Simulation summary

When GaAl₄N₂P₃ [I4̄m2, No. 119] is calculated with r²SCAN, the lowest optical phonon at the zone centre (negative if imaginary) is 97.92 cm⁻¹.
When Pd₂CuIn [P4/mmm, No. 123] (on the lattice of Ag2CuIn) is calculated with WC, the density of states within about 0.2 eV of the Fermi level is 0.350 states/eV per atom.
We ran vdW-DF2 on Al5PSb4 [R3m] and found that its volume is 29.9 Å³ per atom.
We ran MACE-MPA-0 (machine-learned potential) on Mg2CdHgTe4 [Pm] and found that its volume is 36.8 Å³ per atom.